DFT results

With r²SCAN, we obtain for a Zn atom (bonded to 4 O; 2.92 Å from the defect) at an O vacancy (charge +2; the missing O was bonded to 1 In and 3 Zn; nearest metals Zn at 2.1 Å, Zn at 2.3 Å, In at 2.6 Å, Zn at 2.9 Å and Zn at 2.9 Å) in amorphous ternary oxide containing indium and zinc in a mole ratio of 1 to 2 (remark: such values missed their lab check; a learned potential made the glass) a ⁶⁷Zn quadrupolar coupling constant C_Q of 23.3 MHz and an asymmetry parameter η of the electric field gradient tensor of 0.50.